intermetallic Ti2Rh (110) surface (space group I4/mmm), 10.7 Å slab | HSE | calculated band gap 0.00 eV [experiment: bulk Ti2Rh (phase not stated): band gap 0 eV (a metal, no gap)]